Computed values

[HSE06] cubic thallium fluorosilicate (Fm3̄m): theoretical smallest direct gap = 6.12 eV
[r²SCAN+rVV10] triclinic TcLi₃O₅ (P1̄): theoretical smallest direct gap = 2.04 eV
[HSE06+D3] buetschliite (K₂CaC₂O₆): theoretical smallest direct gap = 6.41 eV, volumetric mass density = 2.68 g/cm3, formation energy with respect to competing phases = -18 meV/atom [lab value: density = 2.61 g/cm³ (buetschliite)]
[HSE06] orthorhombic dirubidium peroxide (Immm): theoretical smallest direct gap = 3.48 eV